DFT results

- cubic CsTiF₃ (space group Pm-3m, No. 221): PBE density of states N(E) averaged over approximately EF ± 0.2 eV 0.701 states/eV per atom, spin polarization around the Fermi energy 100 %, maximum atom-resolved spin moment 1.513 μB
- CaPd2As2 (space group I4/mmm), +2% biaxial strain in the (001) plane: LDA density of states N(E) averaged over approximately EF ± 0.2 eV 0.368 states/eV per atom
- tetragonal ordered Ba₀.₅Ca₀.₅NbO₃ (space group P4/mmm, No. 123), (110) in-plane biaxial strain of +1.5%: PBEsol density of states N(E) averaged over approximately EF ± 0.2 eV 0.254 states/eV per atom, strain energy 4.885 meV atom⁻¹, mean in-plane stress (negative in compression) 4.209 GPa
- HfWC2 (space group P4/mmm), on the lattice of HfTaC2: PBE+SOC density of states N(E) averaged over approximately EF ± 0.2 eV 0.377 states/eV per atom, mean Fermi speed 7.202 10⁵ m/s
- hexagonal Ti₃Co₃Ge₂Si (space group P-6, No. 174), (0001) in-plane biaxial strain of +2%: revPBE density of states N(E) averaged over approximately EF ± 0.2 eV 0.917 states/eV per atom
- NiFe2 (space group Fm-3m): PBE density of states N(E) averaged over approximately EF ± 0.2 eV 1.146 states/eV per atom, mean Fermi speed 2.578 10⁵ m/s, spin polarization around the Fermi energy -76.10 %, maximum atom-resolved spin moment 2.811 μB
- Cd2STe (space group P4/mmm): PBE density of states N(E) averaged over approximately EF ± 0.2 eV 0.230 states/eV per atom, mean Fermi speed 4.927 10⁵ m/s
- orthorhombic MnFe₂Co (space group Pmmm, No. 47), -0.75% uniaxial strain parallel to [100]: PBEsol density of states N(E) averaged over approximately EF ± 0.2 eV 0.964 states/eV per atom, mean Fermi speed 2.525 10⁵ m/s, spin polarization around the Fermi energy 53.26 %, maximum atom-resolved spin moment 2.498 μB, strain energy 0.317 meV atom⁻¹, stress along the uniaxial loading direction (positive for tension) -1.348 GPa
- MoReS₄, 2D form: PBEsol density of states N(E) averaged over approximately EF ± 0.2 eV 0.539 states/eV per atom
- trigonal NbVC (space group P3m1, No. 156), (11-20) in-plane biaxial strain of +4.5%: PBE density of states N(E) averaged over approximately EF ± 0.2 eV 0.530 states/eV per atom
- cubic PbNbO₃ (space group Pm-3m, No. 221): r2SCAN+rVV10 density of states N(E) averaged over approximately EF ± 0.2 eV 0.393 states/eV per atom
- LiRuIn2 (space group Fm-3m), +4.5% biaxial strain in the (110) plane, other dimensions held: PBEsol density of states N(E) averaged over approximately EF ± 0.2 eV 0.540 states/eV per atom, mean Fermi speed 5.985 10⁵ m/s, strain energy 46.89 meV atom⁻¹, mean in-plane stress (negative in compression) 8.929 GPa
- tetragonal TaNbCN (space group P4/mmm, No. 123): BLYP density of states N(E) averaged over approximately EF ± 0.2 eV 0.443 states/eV per atom, mean Fermi speed 7.659 10⁵ m/s
- trigonal In₂GaSb₃ (space group P3m1, No. 156): r2SCAN density of states N(E) averaged over approximately EF ± 0.2 eV 0.023 states/eV per atom, modulus of rigidity (Hill average) 25.05 GPa, isotropic Young's modulus in the Voigt–Reuss–Hill (VRH) scheme 63.59 GPa, C11 82.53 GPa, C12 28.70 GPa, C13 24.84 GPa
- orthorhombic ordered W₀.₃₇₅Mo₀.₆₂₅ (space group Cmm2, No. 35): r2SCAN density of states N(E) averaged over approximately EF ± 0.2 eV 0.534 states/eV per atom
- monoclinic W₂MoGeSi₅ (space group Cm, No. 8): PBE (remark: doubtful) density of states N(E) averaged over approximately EF ± 0.2 eV 0.106 states/eV per atom
- tetragonal GaSb (space group I-4m2, No. 119), under 1 GPa pressure: LDA density of states N(E) averaged over approximately EF ± 0.2 eV 0.390 states/eV per atom, mean Fermi speed 11.96 10⁵ m/s
- monoclinic TiVGe₂Si₂ (space group C2, No. 5), fixed TiTaGe₂Si₂ cell: revPBE density of states N(E) averaged over approximately EF ± 0.2 eV 0.391 states/eV per atom
- tetragonal TiVMnFe (space group P4mm, No. 99): WC (remark: doubtful: the average over energy may be far from the value at the Fermi level itself, and can even change the other way) density of states N(E) averaged over approximately EF ± 0.2 eV 0.285 states/eV per atom
- GaBAsSb (space group P3m1): rSCAN density of states N(E) averaged over approximately EF ± 0.2 eV 0.355 states/eV per atom, mean Fermi speed 9.309 10⁵ m/s
- cubic BeCo (space group Pm-3m, No. 221): PBE density of states N(E) averaged over approximately EF ± 0.2 eV 0.942 states/eV per atom, mean Fermi speed 3.484 10⁵ m/s, spin polarization around the Fermi energy -54.35 %, maximum atom-resolved spin moment 0.408 μB, isotropically averaged Drude plasma energy 6.969 eV, direction-averaged ρλ 4.827 10⁻¹⁶ Ω m²
- NiCu7 (space group Cmmm), at 12 GPa: LDA density of states N(E) averaged over approximately EF ± 0.2 eV 0.358 states/eV per atom
- TaVN2 (space group P-6m2): PBEsol density of states N(E) averaged over approximately EF ± 0.2 eV 0.093 states/eV per atom
- TaNbTiN3 (space group Amm2), on the lattice of TaNbVN3: PBEsol density of states N(E) averaged over approximately EF ± 0.2 eV 0.464 states/eV per atom
- cubic Li₂MgIn (space group Fm-3m, No. 225): PBE density of states N(E) averaged over approximately EF ± 0.2 eV 0.301 states/eV per atom, mean Fermi speed 10.07 10⁵ m/s
- monoclinic PtRuNi₂Si₄ (space group Pm, No. 6): LDA density of states N(E) averaged over approximately EF ± 0.2 eV 0.334 states/eV per atom
- monoclinic ordered PdNiSi₀.₅Ge₁.₅ (space group Pm, No. 6): PBEsol density of states N(E) averaged over approximately EF ± 0.2 eV 0.303 states/eV per atom
- AlW3 (space group P2/m): PBE density of states N(E) averaged over approximately EF ± 0.2 eV 0.645 states/eV per atom, mean Fermi speed 3.955 10⁵ m/s
- monoclinic Ru₂Co (space group C2/c, No. 15): LDA density of states N(E) averaged over approximately EF ± 0.2 eV 1.039 states/eV per atom
- SnSi4CGe4 (space group R3m), at 3 GPa: rSCAN density of states N(E) averaged over approximately EF ± 0.2 eV 0.090 states/eV per atom
- tetragonal VWCr₂N₂ (space group P4mm, No. 99), fixed NbWCr₂N₂ cell: r2SCAN (remark: doubtful) density of states N(E) averaged over approximately EF ± 0.2 eV 0.479 states/eV per atom
- orthorhombic Hf₂NbCN₂ (space group Imm2, No. 44): PBEsol density of states N(E) averaged over approximately EF ± 0.2 eV 0.302 states/eV per atom